Computed values

- rhombohedral Zr$_{3}$Ru$_{4}$Ga [R$\bar{3}$m], In$_{\mathrm{Ga}}$ defect, 1 in 4: rev-vdW-DF2 (remark: doubtful: it includes the strain energy of another functional's geometry) substitution energy E$_{sub}$ 0.55 eV
- rhombohedral CsRbAuCl [R3m]: r²SCAN hole eff. mass (directional harmonic avg.) 3.257 m0
- monoclinic Y$_{3}$Ag$_{2}$Si$_{4}$ [C2/m], neutral V$_{\mathrm{Ag}}$ defect, 27-atom cell: r2SCAN+SOC density of states within about 0.4 eV of the Fermi energy 0.342 states/eV per atom
- orthorhombic IrNi$_{2}$Pd$_{3}$ [Amm2]: r²SCAN density of states within about 0.4 eV of the Fermi energy 1.018 states/eV per atom, spin polarization near E$_{F}$ -41.17 %, max. atomic spin moment m$_{s}$ 1.105 μB, excess enthalpy over a mechanical mixture of Amm2 IrNi$_{5}$ and Amm2 IrPd$_{5}$ -2.867 meV per atom
- tetragonal Ta$_{3}$B$_{2}$ [P4/mbm], (101) face, 5.8 Å film: HSE12s calculated band gap 0.00 eV
- trigonal Zr$_{2}$O [P$\bar{3}$m1], neutral V$_{\mathrm{O}}$ defect, 27-atom cell, O-rich: HSE06 (remark: doubtful: it includes the strain energy of another functional's geometry) E$_{form}$ 5.09 eV
- tetragonal BeHgS$_{2}$ [P$\bar{4}$m2], Ga$_{\mathrm{Be}}$ defect, 1 in 8: HSE06 calculated largest E$_{g}$ near the Fermi energy 1.829 eV, calculated HOMO-LUMO gap 0.000 eV
- trigonal BaGeOsO$_{6}$ [P312], (11$\bar{2}$0) face, 7.7 Å film: r2SCAN+rVV10 calculated band gap 0.96 eV